DFT results

Formula	Space group	Functional	E_f [eV atom⁻¹]
Be3BN3	R3m	r²SCAN	-1.09
MAX-phase Zr2InN	-	r²SCAN	-1.23